Simulation summary

formula	space group	functional	maximum local magnetic moment [Bohr magnetons]	saturation magnetization [T]	E(lowest non-FM order) − E(FM) [meV per magnetic atom]	experiment
Cl₃MnTl	Pnma	r2SCAN+U	4.47	0.00	-35	Cl3MnTl (phase not stated): ordered moment 4.7 μB (for Mn, 77 K)